Simulation summary

compound  space group  system  theory  remark  relative decrease in lattice thermal conductivity κ$_L$ at room temperature [%]  increase in inverse thermal conductivity at room temperature [m K/kW]
3C-SiC  F-43m  Na on Si's site, neutral, 3 unpaired electrons, 1e20 defects/cm³  PBEsol (partly with r2SCAN force constants) + T-matrix and Boltzmann transport  the same calculation in r2SCAN missed its lab check; leaves out scattering by the defect's spin or reorientation; may not be converged in the phonon mesh; the change in the bonds probably reaches beyond the atoms calculated; from a small supercell, whose images affect the defect strongly  58  2.9